According to rev-vdW-DF2, the reaction IrCp(CO)2* → IrCp(CO)* + CO* on Ir(111) precovered with 5.6 CO per nm² (1.61 nm² cell) has a transition-state Ir–C bond length for the bond being broken of 3.05 Å, a magnitude of the imaginary vibrational wavenumber at the saddle point, slab kept rigid of 45 cm⁻¹, a q_Bader(ads) at the TS of -0.13 e and a ΔZPE‡ (forward) of 0.01 eV.